Compound; Space group; Functional; Heat of formation [eV/atom]; measured
RhPtGa2; No. 4; r2SCAN; -0.67; -
LiMgIn2P3; No. 119; r2SCAN; -0.54; -
ZrCl; No. 166; r2SCAN+rVV10; -1.59; formation enthalpy = -63 kcal/mol (single crystal, 298.15 K)
Gd(OH)3; No. 4; r2SCAN+rVV10; -2.08; -